LAK on r2SCAN geometries gives an H atom (neighbours Zn at 1.89 Å (which has 4 O), In at 1.94 Å (5 O), In at 2.06 Å (6 O), In at 2.26 Å (5 O); nearest O at 2.43 and 2.45 Å) at an O vacancy holding one H (charge +1; as H on metal; the missing O was bonded to 3 In and 1 Zn; nearest metals In at 1.8 Å, In at 2.0 Å, Zn at 2.2 Å, In at 2.4 Å and In at 3.4 Å) in amorphous In-Zn oxide (In:Zn = 5:1) (remark: such values missed their lab check, which had only other elements; a learned potential made the glass; includes a lasting rearrangement of the glass; the sign means little, as η is near 1) an electric quadrupole coupling constant C_Q of the ²H nucleus of 0.014 MHz and a η (EFG) of 0.98. r2SCAN+rVV10 predicts that a 6-atom Nb cluster on TiN(111) terminated by a complete O layer at the positions of the next N layer (lowest heaped or upright form) (remark: an idealized termination) has a smallest Nb-Nb separation within the cluster of 2.23 angstrom, a min. distance to a surface oxygen atom of 2.05 angstrom, a total Bader charge of the cluster of 3.55 e, a Hirshfeld-partitioned net spin moment on the supported cluster of 0.0 μ_B and a cluster adhesion energy referenced to the unrelaxed gas-phase cluster in its supported shape (positive means bound) of 9.62 eV. r2SCAN gives Al diffusion within the Σ5 symmetric tilt grain boundary with (310) boundary plane and [001] tilt axis in fcc Ir (remark: this method missed its lab check) a segregation energy, E_seg, with respect to the most stable bulk site in Ir (negative for attraction) of -0.18 eV. PBEsol on HSE06 geometries predicts that a nearest-neighbor Sb_Sn–N_O pair in tetragonal rutile stannic oxide (charge +1, spin 1/2, about Cs symmetry, nucleus: O with 1 Sb at 2.00 Å and 2 Sn at 2.12 Å, 2.85 Å from the atom with the most spin, mean of 2 alike) has a ¹⁷O isotropic hyperfine coupling constant of -1.37 MHz, an electron–nuclear dipolar coupling constant T for ¹⁷O (A∥ = A_iso + 2T) of -4.74 MHz, a ¹⁷O NQCC of 6.56 MHz and a Voronoi spin population of the atom of 0.026 electrons. LAK on r2SCAN geometries gives an In atom (bonded to 5 O; to 4 O without the defect; 3.13 Å from the defect) at an O vacancy with one H 2.8 Å away (charge -1; as H on metal; the missing O was bonded to 4 In; the metals nearest to the vacant site are In at 1.7 Å, In at 2.0 Å, In at 2.2 Å, In at 2.4 Å and Ga at 3.4 Å) in a-InGaZnO (In:Ga:Zn = 3:2:1) (remark: such values missed their lab check, which had only other elements; a learned potential made the glass; it may ionize in a larger cell; metals trap two of the electrons, and in HSE06 such forms are almost never as stable as charge +1) a C_Q(¹¹⁵In) of -353 MHz. r2SCAN on HSE06 geometries gives a W_i center in cubic gallium(III) arsenide (charge +1, spin 1/2, about C3v symmetry, nucleus: Ga with 4 As at 2.40 to 2.59 Å and 1 W at 2.58 Å, 2.58 Å from the atom with the most spin, mean of 3 alike) a Voronoi spin population of the atom of 0.005 electrons. RPBE//r2SCAN+rVV10 gives the etch step *TiCl3 + *Cl → TiCl4(g) (the Ti is an adatom, and takes Cl from the terrace) on Ti(0001) with 3.4 Cl/nm² on the terrace (1.19 nm² cell) (remark: not checked against measurements; its electronic state is in doubt; r2SCAN+rVV10's magnetism here may be an artefact; the products lie above the transition state; the saddle covers only part of the step) a reaction barrier of 0.30 eV and an overall energy barrier, desorption included (largest energy rise from any state to any later state) of 3.49 eV. PBEsol ΔSCF on r2SCAN+rVV10 geometries gives a surface Cu atom (bonded to 7 Cu, and to N of the adsorbate; 0.1 Å above the adsorbate-free surface's top heavy atom; one of 4 alike) beside the adsorbed product of the step N2H4 → NH2* + NH2* (N2H4 dissociates at its N-N bond) on clean Cu(110) (coverage 0.93 per nm²) (remark: the product may have lower forms) a binding energy of the Cu 2p3/2 photoemission line (zero at the Fermi level, calibrated using one measured line) of 932.33 eV and a Cu 2p3/2 core-level shift with respect to the substrate line of -0.48 eV. PBEsol predicts that the band of the Si-O stretch of O bonded to Hf and Si (mixed with the Hf-O stretch of O bonded to Hf and Si; one mode per cell) at the reacting site after the step O-HfCl(OH)2* + H2O → O-Hf(OH)3* + HCl (earlier: HfCl4 binds at O-H and loses Cl as HCl, then H2O replaces the grafted group's Cl with OH, releasing HCl (twice)) on alpha-cristobalite SiO2 (101) surface carrying 4.9 × 10¹⁴ single silanols/cm² (1.6 nm² cell) (remark: such values missed their lab check in r2SCAN+rVV10; the product may have lower forms) has a harmonic vibrational wavenumber ν̃ of 1025 1/cm. rev-vdW-DF2 predicts that the reaction of adsorbed H2 with adsorbed I to give adsorbed HI and adsorbed H on Mo(110) pre-covered with 6.2 I atoms per nm² (1.12 nm² cell) (remark: not checked against measurements) has a reaction energy with each species adsorbed separately of 1.10 eV. DD-RSH-CAM gives a Li_Al center in ordered Ga0.125Al0.875N in Cm, monoclinic (an ordered alloy, on the 2a site with 4 N neighbours at a mean 1.90 Å) (remark: a lower state may be missing) a (-/2-) thermodynamic transition level above the valence band edge of 2.42 eV and a (-/2-) thermodynamic transition level below the conduction band edge of 3.56 eV. r2SCAN on r2SCAN+rVV10 geometries predicts that a surface Ta atom (bonded to H and 10 Ta, and to C and O of the adsorbate; 0.1 Å above the adsorbate-free surface's top heavy atom) beside reacted AlMe2(OiPr) (split into C5H12AlO (on Ta) and H (on Ta)) on clean Ta(110) (coverage 0.81 per nm²) (remark: other products may be lower) has a Ta Bader charge (ground state) of 0.34 e and a final-state Bader charge of Ta, including the core-hole charge of -0.35 e. harmonic transition-state theory on RPBE//rev-vdW-DF2 gives the reaction PtF6* + Zn* → PtF5* + ZnF* on Pt(111) (remark: a lower minimum than the products' lies just after the saddle; no saddle was found on the path) a log10 of the reverse reaction rate per site in s⁻¹ at unit coverages and 300 °C of -0.6. HSE06 gives Be on B's site next to C on N's site in h-BN in P63/mmc (at the measured lattice, charge 0, spin 1, about C2v symmetry, nucleus: N with 2 B at 1.41 to 1.42 Å and 1 Be at 1.51 Å, 2.75 Å from the atom with the most spin, mean of 2 alike) (remark: the ground state is unsure) a l = 1 component of the spin population in the atom's PAW sphere of 0.033 electrons. r2SCAN with semicore states gives an In atom (bonded to 6 O at 2.09 to 2.52 Å) in amorphous In-Ga oxide (In:Ga = 2:1) (defect-free, quenched sample 3) (remark: such values missed their lab check, which had only other elements; a learned potential made the glass) a C_Q(¹¹⁵In) of 380 MHz. rev-vdW-DF2 predicts that an atomic N adlayer on the Si-terminated NbSi2(10-12) surface (9.8 N atoms/nm²) (remark: this method missed its lab check on pure metals; the layer reconstructs the surface, and other reconstructions may be lower) has a ⟨E_ads⟩ per N, reference NH3(g) − 3/2 H2(g), negative if exothermic of 0.01 eV. CCSD(T)//ωB97X-D3(BJ) predicts that the gas-phase dissociative ionization e⁻ + ScCl2(NHtBu) → ScCl2 + NHtBu⁺ (rearranged) + 2 e⁻ (remark: not checked against measurements) has a thermodynamic energy threshold E_thr at 0 K of 9.65 eV. TASK on r2SCAN geometries predicts that ZnTe (F-43m) at 6.25% Cl occupancy of the Te site (1.1×10²¹ Cl atoms per cm³) (periodic array of neutral dopants, at the undoped r2SCAN+rVV10 lattice, no spin-orbit coupling) (remark: the same calculation in HSE06 missed its lab check) has a calculated change in the gap between the host-like VBM and CBM on doping of -0.258 eV. r2SCAN predicts that an O atom (bonded to 4 In; 3.13 Å from the defect) at an O vacancy with one H 2.2 Å away (charge -1; as H on metal; the missing O was bonded to 2 In and 1 Zn; the metals nearest to the vacant site are Zn at 1.7 Å, In at 1.7 Å, In at 1.9 Å, Zn at 3.1 Å and Zn at 3.5 Å) in a-InZnO (In:Zn = 1:1) (remark: such values missed their lab check; a learned potential made the glass; it may ionize in a larger cell; metals trap two of the electrons, and in HSE06 such forms are almost never as stable as charge +1) has a ¹⁷O quadrupolar coupling constant C_Q of -0.66 MHz and a η (EFG) of 0.52. PBE0-D3(BJ)/SMD//B3LYP-D4 gives the aqueous-phase hydrolysis of the Si-O linkage by H3O⁺ in the Si(OH)2F-OSi(OH)3 cluster representing SiO2 (1 further explicit water, etchant at 1 mol/L, associative path) (remark: this method missed its lab check; no saddle was found, so a constrained structure stands in for it; in ωB97M-V/SMD it lies below a neighboring minimum, so is no barrier from that side; with so few waters the separated reactants lie too high, so the etchant seems too reactive) a Gibbs free energy of the fourth transition state (Si-O bond cleavage) relative to the separated reactants at 25 °C of 89.9 kJ mol⁻¹. r2SCAN gives InAs (F-43m) with Sn on 6.25% of the As sites (1.1×10²¹ cm⁻³) (periodic array of neutral dopants, at the undoped r2SCAN+rVV10 lattice, no spin-orbit coupling) (remark: the same calculation in HSE06 missed its lab check) a shift of the absorption onset to higher energy on adding as many holes to the rigid bands of the undoped host of 0.555 eV, an optical mass m_opt of the pristine host in the rigid-band approximation (RBA) at equivalent hole doping of 0.499 m0 and a bare plasma frequency ω_p of the pristine host under rigid-band p-type doping to the same carrier density of 1.75 eV. DD-PBE0 on HSE06 geometries predicts that a nearest-neighbor Al_Hf–Al_Hf pair in ferroelectric orthorhombic hafnium dioxide (charge -1, spin 1/2, about C1 symmetry, nucleus: Al with 5 O at 1.87 to 2.18 Å, part of the defect, 2.73 Å from the atom with the most spin) (remark: this charge is never the stable one; the electron may be partly the host's own) has a quadrupole coupling constant C_Q(²⁷Al) of 6.49 MHz and a Voronoi spin population of the atom of -0.001 electrons. r2SCAN+rVV10 predicts that Sn-substituted perovskite CaTiO3 (5 Sn on Ti sites per 8 formula units) (one quasi-random cell, stress-free, space group P1, pseudocubic axes a ≤ b ≤ c) (remark: this method missed its lab check) has a fraction of the c-axis ionic permittivity due to the soft mode of 0.17. r2SCAN gives the O vacancy at the threading mixed (a+c) dislocation in ZnO in P63mc (Burgers vector 1/3⟨11-23⟩, line along [0001], glide plane (1-100), lowest core structure found, one defect per 10.4 Å of line) (remark: this method missed its lab check in Si; may not be converged with the cell's size) a defect–dislocation binding energy for q = +2, positive for attraction of 1.92 eV and a defect–dislocation binding energy for q = 0, positive for attraction of 0.87 eV. r2SCAN+rVV10 gives a parallel bilayer of GaSe with its upper layer shifted 5/12 of the cell's long diagonal from AbbA AbbA stacking (at -2% biaxial strain, sites lettered from the bottom, anions in capitals, AbbA BccB is at 1/3) (remark: not checked against measurements) a relative energy with respect to AbbA BccB stacking of 6.87 meV per unit cell, a distance from the top atomic plane of the lower layer to the bottom atomic plane of the upper layer of 3.399 angstrom and a ΔV (top vacuum − bottom vacuum) of -11.0 mV. r2SCAN+rVV10 predicts that SiH3(NMe2) adsorbed on Si(111), with one OH on each top Si atom (coverage 0.87 per nm², intact) (remark: not checked against measurements; an idealized termination) has an adsorption energy (negative if bound) of -0.57 eV. ωB97M-V/SMD//B3LYP-D4 with no outer waters predicts that the aqueous conversion of [Pb(C2H4NO2)(OH)(H2O)] (distorted seesaw, singlet, ligand bound by 1 amine N and 1 carboxyl O) to [Pb(C2H4NO2)(OH)(H2O)2] (seesaw, singlet, ligand bound by 1 carboxyl O) (balanced by liquid water; ligand, in any protonation state: glycinate) (remark: not checked against measurements) has a standard Gibbs energy change at 25 °C of 30.9 kJ mol⁻¹. r2SCAN gives a Zn atom (bonded to 4 O; 3.58 Å from the defect) at an O vacancy holding two H (charge +2; as one H on metal and a hydroxyl; the missing O was bonded to 2 In and 2 Zn; nearest metals Zn at 1.9 Å, Zn at 1.9 Å, In at 2.6 Å, In at 2.9 Å and Zn at 3.3 Å) in a-InZnO (In:Zn = 1:5) (remark: not checked against measurements; a learned potential made the glass; without the cell's charged background, about 0.2 eV higher per unit of positive charge; with the core hole its sign may differ) a ΔE_B(Zn 1s, initial state) with respect to the pristine-film Zn average of 0.36 eV and an initial-state contribution to the Zn 1s binding energy shift, referenced to the same atom with no defect present of -0.12 eV. rev-vdW-DF2 gives the reaction RhH(CO)4* + O* → RhH(CO)3* + CO2* on Rh(111) precovered with 10.2 O per nm² (1.57 nm² cell) (remark: this method missed its lab check on clean surfaces' barriers; the barrier may be too high, as the path starts above the reactants' lowest state; the clean surface's cell may differ in width; the clean surface's value is doubtful) a transition-state energy relative to that on the clean surface, both referenced to the gas phase of 3.35 eV. binary-encounter-Bethe (BEB) theory on G0W0 levels//ωB97X-D3(BJ) predicts that gaseous SiBr(OMe)2 (name: bromodimethoxosilicon) (remark: not checked against measurements) has a k_iz (Maxwellian, T_e = 2 eV) of 4.5e-16 m³/s, a k_iz (Maxwellian, T_e = 3 eV) of 3.5e-15 m³/s, a k_iz (Maxwellian, T_e = 5 eV) of 2.2e-14 m³/s and a k_iz (Maxwellian, T_e = 10 eV) of 1.1e-13 m³/s. HISS predicts that fluorine substituting for oxygen in amorphous indium gallium oxide with In:Ga = 1:5 (at an O site originally bonded to Ga at 1.85 Å, Ga at 1.85 Å, Ga at 1.89 Å) (remark: a learned potential made the glass; not checked against measurements; one site in one model; includes a lasting rearrangement of the glass) has a Fermi level, counted upwards from the conduction band minimum, at which the ion takes two electrons and parts into a neutral O vacancy and a distant ion (charge +1) of 0.06 eV. r2SCAN predicts that a Sc_Ti center in rutile titania in P4_2/mnm, tetragonal (charge -1) (remark: such values missed their lab check) has an initial-state O 1s core-level binding energy shift relative to the pristine crystal, averaged over 4 atoms at 2.1 Å from the defect center (lower value of 2 inequivalent site types at that distance) of -0.23 eV, an initial-state ΔE_B(O 1s) w.r.t. perfect crystal (avg. of 2 atoms at r = 2.1 Å from defect center, higher-valued of 2 site types at this r) of -0.15 eV and an initial-state O 1s BE shift vs. the perfect crystal (avg. of 4 atoms, 3.5 Å from defect center) of 0.00 eV.